With r2SCAN and PBEsol, we obtain for monoclinic gadolinium tantalum oxide GdTa$_3$O$_9$ (C2/m) a static dielectric constant of 42. With r2SCAN+U and HSE06, we obtain for FeVF6 (R-3) a static dielectric constant of 7.